DFT results

1. Ba2ZrRuO6 (Fm-3m), -2% biaxial strain in the (001) plane: DFT (PBEsol) N(E) within ~0.2 eV of E_F 0.264 states/eV per atom, degree of spin polarisation around E_F -89.73 %, maximum atom-resolved spin moment 1.053 Bohr magnetons
2. monoclinic CoRu3Si4 (Pm), at 8 GPa: DFT (PBE) N(E) within ~0.2 eV of E_F 0.592 states/eV per atom, degree of spin polarisation around E_F 1.39 %, maximum atom-resolved spin moment 0.415 Bohr magnetons
3. Fe4Mn (R-3m), at 4.5 GPa: vdW-DF-cx N(E) within ~0.2 eV of E_F 1.618 states/eV per atom, degree of spin polarisation around E_F -2.12 %, maximum atom-resolved spin moment 0.784 Bohr magnetons
4. tetragonal HfCoNiSi2 (I-4m2), +3.6% biaxial strain in the (110) plane: DFT (PBEsol) N(E) within ~0.2 eV of E_F 0.692 states/eV per atom, degree of spin polarisation around E_F -1.14 %, maximum atom-resolved spin moment 0.248 Bohr magnetons, strain energy per atom 36.22 meV per atom, half-trace of the in-plane stress tensor (compression negative) 11.90 GPa
5. Ag3Sb (Pmm2): DFT (PBE) N(E) within ~0.2 eV of E_F 0.292 states/eV per atom, average v_F 9.406 10⁵ m/s
6. trigonal Ti2YScO6 (P3m1): DFT (PBE) N(E) within ~0.2 eV of E_F 0.411 states/eV per atom, degree of spin polarisation around E_F 93.41 %
7. rhombohedral TaNb4N5 (R-3m), at 8 GPa: DFT (PBE) N(E) within ~0.2 eV of E_F 0.436 states/eV per atom
8. orthorhombic WTaSiN (Pmm2): r2SCAN+rVV10 N(E) within ~0.2 eV of E_F 0.347 states/eV per atom, average v_F 4.839 10⁵ m/s
9. trigonal AlBP2 (P3m1): DFT (PBEsol) N(E) within ~0.2 eV of E_F 0.298 states/eV per atom
10. orthorhombic HfSnSe4 (Cmmm): DFT-LDA N(E) within ~0.2 eV of E_F 0.235 states/eV per atom
11. orthorhombic TiMo (Cmmm), -0.8% uniaxial strain along [010]: DFT (PBE) N(E) within ~0.2 eV of E_F 1.250 states/eV per atom, average v_F 4.323 10⁵ m/s, strain energy per atom 0.665 meV per atom, axial stress under uniaxial loading (tensile positive) -1.072 GPa
12. PdCuSn8 (C222): PBE+SOC N(E) within ~0.2 eV of E_F 0.409 states/eV per atom
13. tetragonal Sr2TiMnO6 (P4/mmm): DFT (PBE) (remark: not the ground state; doubtful) N(E) within ~0.2 eV of E_F 0.057 states/eV per atom, degree of spin polarisation around E_F 98.03 %
14. monoclinic ZrNb2MoN4 (Cm), +3% biaxial strain in the (100) plane: LAK N(E) within ~0.2 eV of E_F 0.240 states/eV per atom
15. monoclinic GaTaSe4 (P2/m), +3% uniaxial strain along [001]: PBE+D3(BJ) N(E) within ~0.2 eV of E_F 0.300 states/eV per atom, strain energy per atom 4.959 meV per atom, axial stress under uniaxial loading (tensile positive) 2.442 GPa
16. cubic K2AgCoF6 (Fm-3m), +0.5% biaxial strain in the (001) plane: DFT (PBEsol) (remark: doubtful: the cell may not be fully relaxed) N(E) within ~0.2 eV of E_F 0.967 states/eV per atom, degree of spin polarisation around E_F -71.56 %, maximum atom-resolved spin moment 2.734 Bohr magnetons